Calculated properties

Compound, Space group, Case, Functional, Remark, Result
AlInO3, R3m, under 3 GPa pressure, HSE06, -, calculated smallest direct gap 4.278 eV
Hf2RhCu3, P4mm, -, r2SCAN+rVV10, -, density of states within about 0.2 eV of the Fermi level 0.462 states/eV per atom
TaBa2O4, I4/mmm, -, PBEsol, without LO-TO splitting, top optical phonon 558 cm-1
RuMo2, I4/mmm, -, BEEF-vdW, -, energy of formation 0.20 eV/atom
LuNiGa, P-6m2, -, MACE-MPA-0 (machine-learned potential), -, energy of formation -0.61 eV/atom
Ra2ScBiO6, Fm-3m, -, v2-sregTM, -, calculated smallest direct gap 1.972 eV
Ta4C3O, Pm-3m, -, HSE06, doubtful: it includes the strain energy of another functional's geometry, energy of mixing from TaC and TaO in the Fm-3m structure -51.87 meV/atom
Sb6O8S, R-3, -, optPBE-vdW, -, mean electron mass 0.70 m_e
MoNbSeTe3, P3m1, -, rVV10, -, elastic constant C33 46.00 GPa; elastic constant C44 10.54 GPa; largest spin moment on one atom 0.348 μB; Poisson's ratio (Hill average) 0.265
ordered Ba1.5Ca2.5Cd, P1, -, PBEsol, -, bulk modulus 16 GPa
CdCu4Sc, F-43m, under biaxial strain of -1.2% in the (110) plane, PET-MAD-S 1.6 (machine-learned potential), -, volume 14.0 Å³/atom
NiIrW2, Pmmm, -, PBEsol, -, calculated band gap 0.00 eV
CsRbLi3I5, Cm, -, PBEsol, -, bulk modulus 12 GPa
Sr3Se2Te, P-3m1, -, PBEsol+D3, -, energy of formation -1.96 eV/atom
InNa2SbIBr5, P1, -, r²SCAN, without LO-TO splitting, top optical phonon 166 cm-1
ordered In0.2Ga0.6Al0.2Sb, R3m, under biaxial strain of +1% in the (0001) plane, HISS, -, "calculated smallest direct gap 0.772 eV; energy relative to the unstrained cell 2.380 meV/atom; mean in-plane stress, positive in tension 1.260 GPa"
InIrOsTi, F-43m, -, PBEsol, -, density of states within about 0.2 eV of the Fermi level 0.300 states/eV per atom; mean Fermi velocity 1.786 10⁵ m/s; shear modulus (Hill average) 107.4 GPa; Young's modulus (Hill average) 280.5 GPa; elastic constant C11 352.4 GPa; elastic constant C12 185.7 GPa
ordered ScIn0.5Ga0.5O3, P-3m1, under 6 GPa pressure, PBEsol, -, volume 11.7 Å³/atom
Ti2MoAl2, C2/m, -, MS0, -, density of states within about 0.2 eV of the Fermi level 0.661 states/eV per atom
NaH2N, P-421m, under biaxial strain of -1% in the (001) plane, PET-OMat-S+D3(BJ) (machine-learned potential), -, lowest optical phonon at the zone centre (negative if imaginary) 145.0 cm⁻¹
GaYCu2Se4, I-42m, in the Cu2InGaSe4 lattice, PBEsol, -, lowest optical phonon at the zone centre (negative if imaginary) 16.31 cm⁻¹
ordered Ga0.8Al0.2Sb0.6As0.4, Imm2, -, r2SCAN0+SOC, -, calculated band gap 1.54 eV
ordered Zn0.75Hg0.25S0.75Se0.25, Pm, -, PBEsol, doubtful, mean electronic relative permittivity 7.451; long-wavelength refractive index (mean over directions) 2.730
CuGe2P3, Imm2, -, HSE06, doubtful: it includes the strain energy of another functional's geometry, energy of formation -0.12 eV/atom